Computed values

a CsCl-type NiAl bicrystal with Si-for-Ni substitution at its Σ5 (210)[001] symmetric tilt boundary (2.73 at/nm² of solute) was studied in r2SCAN, where its d_min(Si-Ni) equals 2.27 Å, its d_min(Si-Al) equals 2.51 Å, its QTAIM (Bader) atomic charge of the Si solute equals -0.94 e and its dilation normal to the GB plane relative to the clean GB equals 0.07 Å.